First-principles data

According to hybrid DFT (HSE06), monoclinic SnZnCu2Se3Te (space group #8) (+1.2% (001) biaxial strain) (remark: doubtful) has a calculated E_gap of 0.56 eV.
According to hybrid DFT (HSE06), hexagonal AgKF2 (space group #194) (-3% (11-20) biaxial strain) has a calculated lowest direct band-gap energy E_dir of 4.018 eV.
According to r2SCAN+rVV10, tetragonal Al2CuAgSe4 (space group #121) has a directionally averaged hole effective mass (harmonic mean) of 0.405 m0.
According to PET-OMat-S+D3(BJ) (machine-learned potential), trigonal PtSn2S3Se3 (space group #156) (uniaxial strain ∥ [0001]: -2.4%) has an energy relative to the unstrained structure of 1.042 meV per atom and a uniaxial stress (+ tensile, − compressive) of -0.630 GPa.